First-principles data

spinel GeNi₂O₄, temperature: 300, mass of: Ni, mass: 24.3 by Boltzmann equation in r²SCAN+U, with Ni's mass set to 24.3 (remark: without scattering by spins) -> lattice thermal conductivity along the b axis at 300 K (BTE, r2SCAN+U) with the atomic mass of one element modified 35.97 W/m·K, phonon thermal conductivity in the c direction at 300 K from the BTE with r2SCAN+U force constants and an artificial mass for one element 35.97 W/m·K